Calculated properties

orthorhombic NiGe (space group Pnma, #62) (uniaxial [100] strain of -2.25%, laterally clamped) was studied in PBE, where its mean distance to the nearest neighbour equals 2.337 Å, its shortest distance from Ge to its first shell of neighbours equals 2.337 Å and its longest distance from Ge to its first shell of neighbours equals 2.511 Å.
Within rev-vdW-DF2, Ga4Se3Te3 (space group C2/m, #12) (fixed Sb4Se3Te3 cell) is found to have a mean distance to the nearest neighbour of 2.697 Å and a mean distance from the Ga site to its 6 nearest neighbours of 2.885 Å.
Within PBE, chalcopyrite CuInSe2 (space group I-42d, #122) ((001) biaxial strain, ε∥ = +2%, ε⊥ = 0) is found to have a mean distance to the nearest neighbour of 2.535 Å, a shortest distance from Se to its first shell of neighbours of 2.486 Å and a longest distance from Se to its first shell of neighbours of 2.682 Å.
PtRu3GeSi3 (space group Pm, #6) (fixed PtNi3GeSi3 cell) was studied in PBE, where its mean distance to the nearest neighbour equals 2.386 Å and its mean distance from the Ru site to its 10 nearest neighbours equals 2.569 Å.
Within PBE, Ni4Si3Ge (space group Pm, #6) (uniaxial [100] strain of +3%, laterally clamped) is found to have a mean distance to the nearest neighbour of 2.325 Å, a shortest distance from Si to its first shell of neighbours of 2.302 Å and a longest distance from Si to its first shell of neighbours of 2.790 Å.
Within PBE, sodium lithium niobium oxide (NaLiNb2O6) (space group R3, #146) ((0001) biaxial strain, ε∥ = +1.6%, ε⊥ = 0) is found to have a mean distance to the nearest neighbour of 1.988 Å, a shortest distance from Li to its first shell of neighbours of 2.293 Å and a longest distance from Li to its first shell of neighbours of 2.348 Å.
Within LDA, molybdenum nitride (MoN) (space group P6_3/mmc, #194) ((0001) biaxial strain, ε∥ = +2%, ε⊥ = 0) is found to have a mean distance to the nearest neighbour of 2.159 Å, a shortest distance from Mo to its first shell of neighbours of 2.144 Å and a longest distance from Mo to its first shell of neighbours of 2.203 Å.
A sheet of AgBiPCl (+1% biaxial strain in its plane) was studied in r²SCAN, where its mean distance to the nearest neighbour equals 2.634 Å, its height between the outermost atoms equals 4.419 Å, its shortest distance from Bi to its first shell of neighbours equals 2.718 Å and its longest distance from Bi to its first shell of neighbours equals 2.718 Å.
titanium iridium oxide (TiIrO4) (space group I-4m2, #119) (uniaxial [110] strain of +2%, laterally clamped) was studied in PBE, where its mean distance to the nearest neighbour equals 1.997 Å, its shortest distance from Ir to its first shell of neighbours equals 2.000 Å and its longest distance from Ir to its first shell of neighbours equals 2.051 Å.
Sn4SeTe3 (space group P4/mmm, #123) ((001) biaxial strain, ε∥ = -4.5%, ε⊥ = 0) was studied in PBEsol, where its mean distance to the nearest neighbour equals 2.964 Å, its shortest distance from Te to its first shell of neighbours equals 2.962 Å and its longest distance from Te to its first shell of neighbours equals 3.238 Å.
Within rev-vdW-DF2, Ga2SbBr (space group P-6m2, #187) (fixed Ga2SbCl cell) is found to have a mean distance to the nearest neighbour of 2.669 Å and a mean distance from the Br site to its 3 nearest neighbours of 2.748 Å.
Within PBE, a sheet of WMoSe4 (on the lattice of WMoS4) is found to have a mean distance to the nearest neighbour of 2.520 Å, a height between the outermost atoms of 3.448 Å and a mean distance from the Se site to its 3 nearest neighbours of 2.521 Å.